DFT results

crystal	space group	method	remark	v$_L$ (polycrystal) [km/s]	speed of sound (shear waves, polycrystal) [km/s]	Debye temperature from elastic wave velocities [K]
Ti$_2$PtSiGe	Pmc2$_1$	HSE06	-	5.906	3.288	441.5
W3TaMo2Al2	Pmm2	PBEsol	-	5.687	3.213	427.8
Fe2Rh6B	Fm-3m	PET-OMat-S (machine-learned potential)	-	5.817	2.767	392.4
Zn$_6$Se$_4$TeS	C222	PBEsol	-	4.355	2.320	272.5
MnFe$_2$Ni	R$\bar{3}$m	PBEsol	doubtful	6.659	3.873	587.8
CoNi$_2$Zn	I4/mmm	PBEsol	-	5.805	3.010	452.2
TaNbRh$_6$Co$_6$Al$_2$	Imm2	PBEsol	-	6.034	3.081	440.7
BeZn$_3$Te$_3$S	R3m	r2SCAN	-	4.351	2.434	277.9
Na3SeH	Pm-3m	PBEsol+D3(BJ)	-	4.891	3.033	387.2
Ge$_6$Sn$_3$SiC$_6$	Pm	PET-OMat-S+D3(BJ) (machine-learned potential)	-	6.207	3.734	492.5
La$_6$NiSn$_2$	Fm$\bar{3}$m	PET-OMat-S (machine-learned potential)	-	2.939	1.555	164.1
LaY5C3Se3	Cm	PBEsol	-	5.633	3.321	402.0